- Rh3MnSc2 (No. 164): PBEsol speed of sound (shear waves, polycrystal) 2.921 km s⁻¹, θD^el 392.9 K
- TlSbP2S6 (P21), Br substituting for S (site 4 of 6), 1 in 24: HSE06 (remark: doubtful: it includes the strain energy of another functional's geometry) substitution energy 1.19 eV
- MnCo4Ga3 (Pmmm), neutral Ga-on-Mn antisite, 32-atom cell, from the pure elements: r²SCAN (remark: doubtful) defect formation enthalpy ΔHf 0.14 eV
- SiO2 (No. 1), point defect C_i^0, O-rich case, periodic cell with 24 atoms: WC (remark: doubtful: it includes the strain energy of another functional's geometry) defect formation enthalpy ΔHf 4.12 eV
- CdZn2Te3 (No. 36), (100) surface, 6.6-Å-thick slab: SG4 calculated Eg (direct) 2.206 eV
- Ga2NbTa2 (No. 127), (100) surface, 6.8-Å-thick slab: LDA (remark: doubtful: it includes the strain energy of another functional's geometry) surface energy 2.96 J/m²
- LaAgO (P4/nmm): r²SCAN volume per atom 21.3 A^3/atom
- Ta2Zr (No. 194), point defect Hf_Ta (6-fold site), substituted fraction x = 1/24: r²SCAN lattice parameter a 5.570 Å, c 8.994 Å, mean distance between the dopant and its 6 nearest neighbours 2.824 Å, per-atom volume change ΔV/V0 0.421 %
- ScYB4 (No. 191), point defect Hf_Y, substituted fraction x = 1/9: r2SCAN+rVV10 electronic density of states near the Fermi level (within about 0.4 eV) 0.279 states/eV per atom
- Pb2Ti4O9F2 (C2/m), neutral Ti vacancy (next to 1 F and 5 O), 34-atom cell, from the pure elements: HSE06 (remark: doubtful: it includes the strain energy of another functional's geometry) defect formation enthalpy ΔHf 15.45 eV
- SnCu3 (No. 194), point defect Nb_Sn, substituted fraction x = 1/6: PBEsol (remark: doubtful) substitution energy 1.41 eV
- InPt3 (No. 139), (100) surface, 6.1-Å-thick slab: MS-B86bl (remark: doubtful: it includes the strain energy of another functional's geometry) surface energy 1.51 J/m²
- MnIn2TeO8 (No. 65), (010) surface, 10.4-Å-thick slab: HSE06 electron affinity (EA) 6.50 eV
- In5CuS4Se4 (No. 111), point defect V_In^0 (next to 4 Se), 28-atom host supercell, chemical potentials taken from the elemental phases: PET-OMat-S (machine-learned potential) defect formation enthalpy ΔHf 3.01 eV
- InCu3Au4Sn4 (C2/m), (100) surface, 19.9 Å film: r2SCAN+SOC (remark: doubtful: it includes the strain energy of another functional's geometry) surface energy 0.65 J/m²
- SnSi3C2Ge2 (No. 156), point defect Ge_Si^0 (site 1 of 6), 48-atom host supercell, chemical potentials taken from the elemental phases: r2SCAN+D3(BJ) defect formation enthalpy ΔHf 0.53 eV
- PtYSi (No. 62), point defect Zr_Y, substituted fraction x = 1/8: PBEsol electronic density of states near the Fermi level (within about 0.4 eV) 0.417 states/eV per atom
- BiScBa2O2Te3 (No. 8): SevenNet-0 (machine-learned potential) bulk modulus B 28 GPa
- Sr2CaI6, neutral Sr vacancy in a sheet, 45-atom cell: HSE06 electron affinity (EA) 6.21 eV
- Se (No. 221), (111) surface, 9.7-Å-thick slab: PBEsol surface energy 0.33 J/m²; vs lab value: Se (P3121): mean surface energy 0.291 J/m² (sessile drop)
- W8TaZr3 (No. 156): HSE06 calculated bandgap energy 0.00 eV
- La6SbBi5 (No. 12), point defect As_Bi (site 1 of 3), substituted fraction x = 1/15: LDA (remark: doubtful: it includes the strain energy of another functional's geometry) substitution energy -0.64 eV
- Rh2Mg2Sr (No. 127), (100) surface, 7.8-Å-thick slab: HSE06 calculated bandgap energy 0.00 eV
- SnY2C (No. 194), (10-10) surface, 12.4-Å-thick slab: HSE06 (remark: doubtful) electronic density of states near the Fermi level (within about 0.2 eV) 0.278 states/eV per atom